According to DFT (PBEsol), ordered Hf$_{0.5}$Zr$_{0.5}$O$_{2}$ [R$\bar{3}$m] (at 6 GPa) has a harmonic mean of the directional hole effective masses of 0.700 m0.
According to r2SCAN+rVV10, O$_{2}$SnSr [P4mm] has a harmonic mean of the directional hole effective masses of 0.715 m0.
According to GFN1-xTB (tight binding), N$_{8}$Si$_{5}$Zr [R$\bar{3}$m] has a harmonic mean of the directional hole effective masses of 0.986 m0, a Voigt–Reuss–Hill shear modulus of 148.4 GPa, a polycrystalline Young's modulus (Hill) of 365.6 GPa, a C$_{11}$ of 426.5 GPa and a C$_{12}$ of 98.68 GPa.
At the r2SCAN meta-GGA level, Ge$_{3}$N$_{8}$Zr$_{3}$ [C2] (+1% biaxial strain parallel to (100)) shows a harmonic mean of the directional hole effective masses of 1.044 m0, a strain energy per atom of 1.247 meV atom⁻¹ and an avg. in-plane stress (+ = tension) of 1.639 GPa.
At the r2SCAN meta-GGA level, ordered GaTe$_{0.25}$Se$_{0.25}$S$_{0.5}$ [P3m1] shows a harmonic mean of the directional hole effective masses of 0.274 m0.
According to AM05, LaLu$_{2}$O$_{6}$Sb [R32] has a harmonic mean of the directional hole effective masses of 2.164 m0.
According to GLLB-SC, O$_{5}$WZr [Pm] (under biaxial strain of +2% in the (001) plane, other dimensions fixed) has a harmonic mean of the directional hole effective masses of 2.205 m0.
According to r2SCAN meta-GGA, As$_{2}$Mg$_{4}$O$_{9}$ [P$\bar{3}$] (P$\bar{3}$-ordered, unlike-pair fraction 67%) has a harmonic mean of the directional hole effective masses of 2.445 m0.
At the r2SCAN meta-GGA level, rock-salt SSr (ε_[001] = +1%, uniaxial) shows a harmonic mean of the directional hole effective masses of 0.567 m0, a strain energy per atom of 0.939 meV atom⁻¹ and a uniaxial stress (+ tensile, − compressive) of 1.069 GPa.
According to DFT-LDA, demicheleite-(Cl) (BiSCl) [Pnma] has a harmonic mean of the directional hole effective masses of 0.548 m0.
At the DFT (PBE) level, ordered CdS$_{0.5}$Se$_{0.5}$ [P3m1] (under biaxial strain of +2.4% in the (10$\bar{1}$0) plane, other dimensions fixed) shows a harmonic mean of the directional hole effective masses of 0.269 m0, a strain energy per atom of 9.254 meV atom⁻¹ and an avg. in-plane stress (+ = tension) of 2.374 GPa.
At the LAK level, brannerite-type CuO$_{6}$V$_{2}$ [C2/m] (remark: not the ground state; doubtful) shows a harmonic mean of the directional hole effective masses of 5.983 m0.
According to r2SCAN meta-GGA, ordered Hf$_{0.25}$Zr$_{0.75}$S$_{2}$ [C222] (remark: doubtful) has a harmonic mean of the directional hole effective masses of 0.757 m0.
At the r2SCAN+D3(BJ)-ATM level, YSi2TaO8 [I-4m2] shows a harmonic mean of the directional hole effective masses of 2.481 m0.
At the DFT (PBEsol) level, Au$_{6}$K$_{4}$S$_{5}$ [P31m] shows a harmonic mean of the directional hole effective masses of 1.882 m0.
According to r2SCAN+rVV10, WMoO6 [P21/m] has a harmonic mean of the directional hole effective masses of 1.689 m0.